DFT results

We ran r²SCAN on cubic CuAgAuGa in No. 216 and found that its shear modulus μ is 19.8 GPa, its modulus of elasticity is 56.4 GPa, its lateral contraction ratio ν is 0.43, its volumetric mass density is 11.9 g/cm³, its bulk modulus under hydrostatic loading is 129 GPa and its universal anisotropic index is 37.